Simulation summary

## the reaction SiF3CH3* → SiF2CH3* + F* on Si-terminated MnP-type RhSi(011) (axes b < a < c)
harmonic transition-state theory on r²SCAN+rVV10//rev-vdW-DF2 results
remark: the same calculation in rev-vdW-DF2 missed its lab check on barriers
base-10 logarithm of the forward reaction rate constant in s⁻¹ at 200 °C: 4.1
base-10 logarithm of the forward reaction rate constant in s⁻¹ at 300 °C: 5.4
base-10 logarithm of the forward reaction rate constant in s⁻¹ at 400 °C: 6.4
log10 of the reverse rate constant in s⁻¹ at 300 °C, per site at unit coverages: -0.8
log10 of the fraction of gas-phase collisions with the surface that lead to reaction at 300 °C: -6.9

## gas-phase dissociative electron attachment e⁻ + HfI(NMe2)2 → HfI(NMe2)⁻ + NMe2
r²SCAN-D4//ωB97X-D3(BJ) results
remark: not checked against measurements
thermochemical onset at 0 K: 3.26 eV

## amorphous InGaZnO4 generated with a cooling rate of 270 K/ps, Ga atom (bonded to 4 O; 3.62 Å from the defect) at an O vacancy (charge +2; the missing O was bonded to 1 In and 2 Ga; nearest metals Ga at 1.6 Å, Ga at 2.1 Å, In at 2.3 Å, In at 3.3 Å and Zn at 3.6 Å)
LAK on r²SCAN geometries results
remark: such values missed their lab check; a learned potential made the glass; includes a lasting rearrangement of the glass
⁷¹Ga C_Q: 17.6 MHz

## S-covered Mo(110) at a coverage of 1.2 S atoms/nm², starting from the clean surface, removal of one surface atom as Mo(g), 0.84 nm^2 surface supercell
rev-vdW-DF2//r²SCAN+rVV10 results
remark: not checked against measurements; an upper bound
lowest removal energy found among the sites, with any ligands supplied by the surface: 8.00 eV

## a single Cu adatom on W(110) with Au in a quarter of its top layer
transition-state theory on r²SCAN+rVV10 results
remark: not checked against measurements; the added element's arrangement is assumed; the prefactor is assumed, and may be tenfold off
Γ_ex per path for adatom exchange with a surface atom at 25 °C: 29000 s⁻¹
Γ_ex per path for adatom exchange with a surface atom at 100 °C: 1.1e+06 s⁻¹
Γ_ex per path for adatom exchange with a surface atom at 250 °C: 6.9e+07 s⁻¹
Γ_ex per path for adatom exchange with a surface atom at 400 °C: 6.9e+08 s⁻¹

## O solute at the Σ9 (114)[1-10] STGB in fcc Cu, interstitially segregated, 0.92 solute atoms per square nanometre
r²SCAN + Landauer transport results
remark: this method missed its lab check on pure metals' clean boundaries; a lower structure may exist; may not be converged
solute contribution to the specific grain boundary resistance: 0.102 fΩ m²
ASR (area-specific resistance): 0.220 fΩ m²
mean probability of electron backscattering at the interface: 20.0 %
Landauer conductance per unit area: 0.9065 ×10¹⁵ S/m²

## interstitial In in amorphous Ta36Si14N50, optimized from starting points in the largest free-volume pockets, avg. over sites
PBEsol on r²SCAN geometries results
remark: the same calculation in r2SCAN missed its lab check; a learned potential made the glass; other atoms move most in some hops; the glass settled further at some sites; single hops understate the barrier to diffusion
lowest barrier for a single hop: 1.90 eV
solution energy at the saddle point of the lowest-barrier hop, relative to bulk In: 3.08 eV

## SiC (space group P63mc), interstitial H at the C core of the Frank partial of vacancy type, 4H polytype, Burgers vector 1/4[0001], line along ⟨11-20⟩, fault plane (0001), lowest core structure found, one defect per 12.3 Å of line
HSE06 on r²SCAN geometries results
remark: the same calculation in r2SCAN missed its lab check in Si
binding energy to the dislocation (positive = attractive) for a mid-gap Fermi level, charge state 0 at the core and +1 in the bulk: 2.19 eV
defect–dislocation interaction energy at defect charge q = +1, with attraction counted as positive: 2.15 eV

## 2H-MoS2 (space group P63/mmc), Au on Mo's site, with the pure elements as reservoirs
r²SCAN+rVV10 with HSE06 band edges results
remark: not checked against measurements
midgap formation energy: 7.04 eV
preferred defect charge q with the electron chemical potential at mid-gap: 0.00 e

## the gas-phase dissociation RuO(OH)2⁻ → RuO(OH)⁻ + OH
ωB97M-V//ωB97X-D3(BJ) results
remark: not checked against measurements; a ground state's spin is unsure
0 K dissociation energy: 3.87 eV

## amorphous In-Ga-Zn-O (In:Ga:Zn = 1:1:4), H atom (of a hydroxyl; nearest O at 0.973 and 2.60 Å; its O has Zn at 1.98 Å (which has 5 O), Zn at 1.99 Å (4 O)) at interstitial H (charge -1; as a hydroxyl; nearest metals Zn at 2.2 Å, Zn at 2.4 Å, Zn at 2.4 Å, Ga at 2.6 Å and In at 2.9 Å)
HSE06 on r²SCAN geometries results
remark: such values missed their lab check, which had only other elements; a learned potential made the glass; it may ionize in a larger cell; metals trap two of the electrons, and in HSE06 such forms are almost never as stable as charge +1
NQCC C_Q for ²H: 0.280 MHz
η_Q: 0.04

## clean (110)-oriented NiAl surface, surface Ni atom (bonded to H, 6 Al and 4 Ni; 0.1 Å below the adsorbate-free surface's top heavy atom) beside reacted GeH4 (split into GeH3 (on Ni) and H (on Ni)), surface concentration Γ = 1.08 nm⁻²
RPBE ΔSCF on r²SCAN+rVV10 geometries results
remark: its lab check passed, but had no case like this; other products may be lower
Fermi-referenced Ni 2p3/2 XPS binding energy calibrated to a single measured peak: 852.72 eV
Ni 2p3/2 relative binding energy (substrate line set to zero): -0.15 eV

## MgAu2Ga (space group P6_3/mmc), at the r2SCAN equilibrium geometry
r²SCAN+SOC + Boltzmann transport with a constant relaxation time results
remark: the same calculation in r2SCAN missed its lab check on Hall coefficients for a constant mean free path; so anisotropic that a polycrystal's value can lie far from the mean
normal Hall coefficient at 295 K (low field along a, negative for n-type conduction): 2.84 ×10⁻¹⁰ m³/C
low-field ordinary R_H (295 K, H ∥ c): 0.575 ×10⁻¹⁰ m³/C
orientation-averaged normal Hall coefficient at 295 K (low field, negative for n-type conduction): 2.09 ×10⁻¹⁰ m³/C

## In-Zn-O in the amorphous phase (In:Zn at. ratio 5:1), In atom (bonded to 6 O at 2.07 to 2.27 Å), quenched, defect-free, sample ID 2
LAK on r²SCAN geometries results
remark: such values missed their lab check, which had only other elements; a learned potential made the glass
C_Q(¹¹⁵In): -206 MHz

## the aqueous cleavage of the Ge-H bond of Ge(SiH3)3-H (a cluster model of SiGe) by OH⁻, 3 further explicit waters, etchant at 1 mol/L, direct path with no adduct
B3LYP-D4/C-PCM results
remark: this method missed its lab check; ωB97M-V's barriers for Ge and SiGe are far above those from measured etch rates
ΔG at 25 °C from the lower to the upper of the two points defining the ωB97M-V barrier: 129.5 kJ/mol

## freestanding (010)-oriented ZrO2 thin film 4 cation layers thick, cut from the ferroelectric orthorhombic Pca2_1 phase, bulk P ∥ c, clean slab
r²SCAN+rVV10 results
remark: not checked against measurements
mean effective coordination number CN_eff for cation plane 1 from the top surface and its counterpart from the bottom surface: 5.4
mean effective coordination number CN_eff for cation plane 2 from the top surface and its counterpart from the bottom surface: 6.8

## isolated system of one neutral sodium atom and one neutral iodine atom, lowest-energy state found, classical scattering from the repulsive branch, as a function of c.m. collision energy
scalar-relativistic PBE0 results
remark: not checked against measurements
MTCS at 100 eV: 3.72 Å²
MTCS at 300 eV: 2.23 Å²
MTCS at 1000 eV: 1.11 Å²
MTCS at 3000 eV: 0.520 Å²

## orthorhombic Hf0.5Zr0.5O2 film between (001)-oriented tungsten electrodes, with 6.0 extra oxygen atoms per square nanometer, W atom (bonded to 1 O at 1.85 Å and 7 W at 2.62 to 3.23 Å; 3.1 Å from the defect's centre; in the electrode's outer plane that the polarization points away from) at F on O's site (1.9 Å into the orthorhombic Hf0.5Zr0.5O2 from the electrode's outer plane that the polarization points away from) in a stack
r²SCAN ΔSCF results
remark: atoms' shifts narrowly missed their lab check; one small model of the interface; the stack has a lower, rebuilt form
XPS binding energy of W 4f7/2 with respect to the Fermi level, calibrated to a single experimental line: 31.21 eV
shift in the tungsten 4f binding energy from its average in the interior of the electrode in the structure without the defect: 0.23 eV

## OH-terminated amorphous SiO2 (4.1 OH nm⁻²), reaction C6H4N3* + H2O → benzotriazole + OH* at a full inhibitor layer of benzotriazole (bound by benzotriazole + OH* → C6H4N3* + H2O; 2.1 per nm²), surface cell area 1.45 nm², p = 10 Pa
transition-state theory on HSE06-D3(BJ)//r²SCAN+rVV10 results
remark: r2SCAN+rVV10 missed its lab check on layers' densities and losses; a higher saddle may lie on the way; one patch of a glass that a learned potential made; the slab has a lower form
log10 of the site-normalized net reaction rate in s⁻¹ at 150 °C, with competing channels neglected: -0.1
log10 of the site-normalized net reaction rate in s⁻¹ at 250 °C, with competing channels neglected: 0.0
log10 of the site-normalized net reaction rate in s⁻¹ at 350 °C, with competing channels neglected: 0.1
log10 of the site-normalized net reaction rate in s⁻¹ at 450 °C, with competing channels neglected: 0.2

## amorphous In-Ga-Zn-O (In:Ga:Zn = 4:2:3), O atom (bonded to 1 In, 2 Ga and 1 Zn; 3.58 Å from the defect) at interstitial H (charge +1; as a hydroxyl; nearest metals Zn at 2.3 Å, Zn at 2.4 Å, Zn at 2.8 Å, In at 2.9 Å and Zn at 2.9 Å)
r2SCAN results
remark: such values missed their lab check; a learned potential made the glass; the sign means little, as η is near 1
¹⁷O quadrupole coupling C_Q (eQV_zz/h): -2.32 MHz
η_Q: 0.94

## C-doped puckered SnSe monolayer, C on the Se sublattice, free-standing
HSE06 results
remark: such sites, shapes and spins missed their lab check
M_tot (spin only, q = 0): 0.0 μ_B
shortest C–Se bond length, charge state 0: 1.97 Å
Bader charge of the C atom in charge state 0: -1.31 e
M_tot (spin only, q = -1): 1 μ_B
shortest C–Sn bond length, charge state -1: 2.18 Å
Bader charge of the C atom in charge state -1: -1.50 e

## OH-terminated amorphous HfO2 (6.7 OH nm⁻²), reaction O-H* + HfI4 → O-HfI3* + HI, surface cell area 1.19 nm², p = 10 Pa
transition-state theory on optB88-vdW//r²SCAN+rVV10 results
remark: r2SCAN+rVV10 missed its lab check on sticking probabilities; one patch of a glass that a learned potential made; with estimated vibrations
log10 of the site-normalized net reaction rate in s⁻¹ at 150 °C, with competing channels neglected: 4.0
log10 of the site-normalized net reaction rate in s⁻¹ at 250 °C, with competing channels neglected: 3.9
log10 of the site-normalized net reaction rate in s⁻¹ at 350 °C, with competing channels neglected: 3.9
log10 of the site-normalized net reaction rate in s⁻¹ at 450 °C, with competing channels neglected: 3.9

## an extra Au atom in amorphous As2Se3, Fermi level at mid-gap
r²SCAN+rVV10 on r²SCAN geometries results
remark: the same calculation in r2SCAN missed its lab check; a learned potential made the glass; no lower charge was tried; the guest binds to a flaw of the glass in some cells
energetically favoured charge state: -1 e

## Mo3Si (space group Pm-3n), cobalt dopant on a silicon site (Co_Si)
PBEsol + defect scattering theory results
remark: not checked against measurements; it's magnetic in only some functionals
residual resistivity per atomic percent in the dilute limit: 19.7 μΩ cm per at.%

## organosilicate glass (SiCOH) with CH2 as a quarter of its bridges (modelled as Si32C16O48H32), reaction Si-C + H2 → Si-H + H-C of one molecule with one Si-C bond, at one 1.87 Å bond picked as typical, with the attacked Si bonded to 1 O and 3 C, and the leaving C to 2 H and 2 Si at angles of 109°, 110° and 116° to the bond
rev-vdW-DF2 on r²SCAN+rVV10 geometries results
remark: barely checked against measurements; the glass is a bond-switching model; other bonds change too; probably about 0.2 eV too low, to judge by coupled cluster on molecules
E_TS (vs. free gas + empty glass): 3.01 eV
activation energy relative to the molecule's lowest-energy state next to the bond: 3.09 eV

## gaseous MoO2Et, name: ethyldioxomolybdenum
ωB97X-D3(BJ) results
Hirshfeld charge of the molybdenum atom: 0.78 e
Hirshfeld partial charge on each oxygen atom: -0.39 e
net Hirshfeld charge on the Et ligand: 0.01 e
Hirshfeld spin population on the Mo atom: 0.86
integrated spin density on each O atom (Hirshfeld partitioning): 0.03
Hirshfeld spin population of the C2H5 ligand: 0.08

## O-loss channel forming MoH2⁻ in DEA to gaseous Mo(O)H2
PBE0-D3(BJ)//ωB97X-D3(BJ) results
remark: not checked against measurements
thermochemical onset at 0 K: 5.18 eV

## HfZrO4 (space group Cmmm), carbon interstitial defect (C_i), atoms exchanged with reservoirs of the pure elements
rev-vdW-DF2 with HSE06 band edges results
remark: a lower state may be missing; not checked against measurements
midgap formation energy: 3.77 eV
preferred defect charge q with the electron chemical potential at mid-gap: 4 e

## isolated system of one neutral calcium atom and one neutral cadmium atom, lowest-energy state found, with respect to the isolated atoms
scalar-relativistic LDA results
remark: not checked against measurements
interatomic potential at 0.6 Å: 972.9 eV
interatomic potential at 0.7 Å: 561.7 eV
interatomic potential at 0.8 Å: 335.0 eV
interatomic potential at 0.9 Å: 209.6 eV
interatomic potential at 1 Å: 136.5 eV
interatomic potential at 1.1 Å: 91.20 eV

## bixbyite In2O3 (space group Ia-3), iron dopant on an indium site (Fe_In), charge 0, spin 5/2, on the In site with 6 O at a mean 2.19 Å, about C2 symmetry, nucleus: O with 3 In at 2.12 to 2.19 Å and 1 Fe at 2.16 Å, 2.16 Å from the atom with the most spin, mean of 2 alike
r²SCAN on HSE06 geometries results
oxygen-17 quadrupole coupling constant (QCC): 1.18 MHz
spin density integrated over the atom's Voronoi cell: 0.091 electrons

## diamond cubic Si, substitutional tungsten dopant (W_Si), atoms exchanged with reservoirs of the pure elements
rev-vdW-DF2 with HSE06 band edges results
remark: not checked against measurements
midgap formation energy: 3.80 eV
preferred defect charge q with the electron chemical potential at mid-gap: 0.00 e

## Si dangling bond with three C neighbors and an added H atom near the 4H-SiC(11-20)/SiO2 interface, interface 1, depth 0.8 Å on the 4H-SiC side
r2SCAN results
remark: one site in one model; a lower structure may be missing; the same calculation in HSE06 missed its lab check
binding energy (positive if bound) relative to interstitial H 6.8 Å into the 4H-SiC (Fermi level at the VBM of 4H-SiC): 1.48 eV
binding energy (positive if bound) relative to interstitial H 6.8 Å into the 4H-SiC (Fermi level at mid-gap of 4H-SiC): 3.90 eV
binding energy (positive if bound) relative to interstitial H 6.8 Å into the 4H-SiC (Fermi level at the CBM of 4H-SiC): 2.61 eV